* BaTeS$_3$ (Pnma), (001) slab, film thickness 22.0 Å: WC ionization energy 4.6 eV
* BeCd$_3$S$_2$Te$_2$ (R3m), (11$\bar{2}$0) slab, film thickness 10.5 Å: GGA-PBEsol ionization energy 5.4 eV
* Ca$_2$AgAuAs$_2$ (P$\bar{6}$m2), (11$\bar{2}$0) slab, film thickness 6.6 Å: r2SCAN+SOC ionization energy 4.4 eV
* PbSnSTe (P21/m), (010) surface, 6.5 Å film: LAK ionization energy 4.5 eV
* HfTiSi$_2$O$_8$ (Immm), (001) slab, film thickness 9.6 Å: GGA-PBEsol ionization energy 7.0 eV
* MnS$_6$F$_2$ (C2/m), nanosheet, 1-layer-thick film: PBEsol+SOC (remark: not the ground state) ionization energy 4.8 eV
* NbS$_2$Br$_2$ (C2/m), nanosheet, N = 3 layers: r2SCAN+rVV10 ionization energy 5.8 eV
* In$_4$AlN$_2$As$_3$ (R3m), (11$\bar{2}$0) slab, film thickness 7.8 Å: BEEF-vdW ionization energy 5.2 eV